| Formula | Symmetry | Case | Method | Result |
|---|---|---|---|---|
| Ga2Al3P4As | Cm | neutral antisite phosphorus on the aluminum sublattice (PAl) (site 2 of 3), 30-site supercell, all Δμ = 0 relative to the elemental phases | PET-OMat-S (machine-learned potential) | E_f 2.90 eV |
| cadmoselite (CdSe) | - | (10-10) surface plane, 15.2 Å thick film | MACE-MPA-0 (machine-learned potential) | E_surf 0.24 J/m² |